DFT results

amorphous ternary oxide containing indium and gallium in a mole ratio of 1 to 5, Ga atom (bonded to 4 O; 4.00 Å from the defect) at an O vacancy (charge +2; the missing O was bonded to 3 Ga; nearest metals Ga at 1.4 Å, Ga at 2.2 Å, Ga at 2.4 Å, Ga at 3.4 Å and Ga at 3.5 Å)
functional: LAK on r2SCAN geometries
remark: such values missed their lab check; a learned potential made the glass; the structure isn't a minimum in HSE06; includes a lasting rearrangement of the glass
quadrupole coupling C_Q of ⁷¹Ga: 28.7 MHz

otherwise H-terminated diamond (111) surface, reaction H(g) + F* → HF(g) (abstraction by a radical) at a surface C atom, a neighbouring C bears H, 0.88 nm² cell
functional: transition-state theory on r2SCAN+rVV10
remark: this method missed its lab check on barriers
log10 of the rate of crossing the barrier in s⁻¹ (from the gas at 1 Torr, per free site, 700 °C): 2.6
log10 of the rate of crossing the barrier in s⁻¹ (from the gas at 1 Torr, per free site, 900 °C): 3.2
log10 of the rate of crossing the barrier in s⁻¹ (from the gas at 1 Torr, per free site, 1100 °C): 3.6

clean Ge(100)-p(2×2) with buckled dimers, surface Ge atom (bonded to 3 Ge, and to Se of the adsorbate; 0.4 Å below the adsorbate-free surface's top heavy atom) beside reacted H2Se (split into HSe (on Ge) and H (on Ge)), coverage 0.78 per nm²
functional: PBEsol ΔSCF on r2SCAN+rVV10 geometries
remark: its lab check passed, but had no case like this; a 3p hole stands in for the 3d one; other products may be lower
core-level Ge 3d5/2 binding energy (from the vacuum level of the adsorbate-free surface, calibrated to one measured line): 33.80 eV
core-level Ge 3d5/2 binding-energy shift (relative to the substrate's own line): -0.02 eV

clean NiO(100), etch step *OH + *OH → *O + H2O(g) (H2O forming from OH and a neighbouring OH; once the site has reacted with 2 HBr), 1.38 nm² cell
functional: r2SCAN+rVV10
remark: no Hubbard U
Bader charge of the reacting H atom at the transition state: 0.62 e

hexagonal GaN, ($\mathrm{Li_{i}}$ + $\mathrm{Fe_{Ga}}$) complex, charge +1, spin 5/2, about Cs symmetry, nucleus: Li with 3 N at 1.93 to 1.94 Å and 6 Ga at 2.31 to 2.40 Å, part of the defect, 3.92 Å from the atom with the most spin
functional: HSE06
principal ⁷Li hyperfine value (smallest in size): 0.86 MHz
principal ⁷Li hyperfine value (middle in size): 0.90 MHz
principal ⁷Li hyperfine value (largest in size): 2.77 MHz

hydroxyl-covered monoclinic ZrO$_2$(001) with a bridging OH density of 7.5 × 10¹⁴ cm⁻², O atom (in C5H7O2; bonded to C, and to Zr of the surface) of reacted acetylacetone (enol) (split into C5H7O2 (on Zr) and H (on O)), coverage 0.93 per nm²
functional: PBEsol ΔSCF on r2SCAN+rVV10 geometries
remark: its lab check passed, but had no case like this; other products may be lower
core-level O 1s binding energy (from the vacuum level of the adsorbate-free surface, calibrated to one measured line): 536.32 eV
core-level O 1s binding-energy shift (relative to the substrate's own line): 1.19 eV

(111) face of bare silver, ordered monolayer of the alkyne C10H18 (R-C≡CH → RCC* + ½ H2, R = octyl), 5.56 molecules per nm², 2 per cell
functional: optB88-vdW on rev-vdW-DF2 geometries
remark: not checked against measurements
reaction energy per molecule (from the uncoated surface and the gas, negative if favourable): -0.94 eV

amorphous mixed oxide of indium, gallium and zinc in the atomic proportions 1:3:6, Zn atom (bonded to 4 O; 2.74 Å from the defect) at interstitial H (charge -1; as H on metal; nearest metals Zn at 1.6 Å, Zn at 1.9 Å, Zn at 2.7 Å, Ga at 2.9 Å and Zn at 3.3 Å)
functional: r2SCAN
remark: not checked against measurements; a learned potential made the glass; usually not the lowest form at this charge; includes a lasting rearrangement of the glass; without the cell's charged background, about 0.2 eV higher per unit of positive charge; with the core hole its sign may differ
initial-state Zn 1s binding-energy shift (relative to its element's mean in the defect-free film): -0.29 eV
initial-state Zn 1s binding-energy shift (relative to the same atom without the defect): -0.17 eV

Sr adatom on free-standing 1H-phase MoS$_2$ monolayer with three missing S columns about a single ring, where it lands
functional: r2SCAN+rVV10
Bader charge of Sr: 1.53 e
Hirshfeld moment of Sr: 0.00 μB
net spin moment: 0.0 μB
shortest Sr-S distance: 3.04 Å
shortest Sr-Mo distance: 3.24 Å

single-atom F adsorbate on the S face of unsupported Janus 2H WSSe monolayer
functional: rev-vdW-DF2
remark: such values missed their lab check
transition level above valence band (+1/0): 0.38 eV
transition level below conduction band (+1/0): 1.37 eV
transition level relative to the vacuum level (+1/0): -5.26 eV
transition level above valence band (0/-1): 0.96 eV
transition level below conduction band (0/-1): 0.79 eV
transition level relative to the vacuum level (0/-1): -4.68 eV

monoclinic Ga$_2$O$_3$, ($\mathrm{Mg_{Ga}}$ + $\mathrm{Ge_{Ga}}$) complex, in its lowest form at each charge
functional: HSE06
remark: not checked against measurements
change in formation energy at a hydrostatic volume change of -1.5% (charge 0): 28 meV
change in formation energy at a hydrostatic volume change of +1.5% (charge 0): -32 meV
change in formation energy at -2% biaxial strain in the (001) plane (charge 0): 62 meV
change in formation energy at +2% biaxial strain in the (001) plane (charge 0): -81 meV
change in formation energy at -1% strain under uniaxial stress along [100] (charge 0): 18 meV
change in formation energy at +1% strain under uniaxial stress along [100] (charge 0): -19 meV

solid Cr(CH2tBu)4 (CH2tBu has SMILES CC(C)(C)[CH2-]), molecular crystal, space group Pbca, 8 formula units per primitive cell, an ordered model of a disordered crystal
functional: rev-vdW-DF2
density: 1.018 g/cm³
shortest lattice constant: 14.637 Å
middle lattice constant: 16.502 Å
longest lattice constant: 18.188 Å